DFT results

Hf3Al3C5 (P63/mmc), r2SCAN-optimized geometry; r²SCAN; vF (Fermi-surface average) 8.89 ×10⁵ m/s
L12 ScIr3 (Pm-3m), r2SCAN-optimized geometry; LAK; vF (Fermi-surface average) 5.25 ×10⁵ m/s
Hf2Au (I4/mmm), r2SCAN-optimized geometry; r²SCAN + SOC; vF (Fermi-surface average) 6.42 ×10⁵ m/s
famatinite (Cu3SbS4), r2SCAN-optimized geometry; r²SCAN + SOC (remark: it has a gap, or nearly one, in some functional, so may be no metal); vF (Fermi-surface average) 2.48 ×10⁵ m/s